According to HSE06, Cd₂Pb₃S₃Te₂ (R3m) (uniaxial [11̄00] strain of +1.5%) has a mean lateral strain ε_lat of -0.493 %.